Computed values

copper [Fm-3m, No. 225], substitutional Ti-P pair (both on Cu sites), periodic simulation cell of 108 sites | DFT (r2SCAN) | Ti-P distance (in the most stable configuration found): 2.52 Å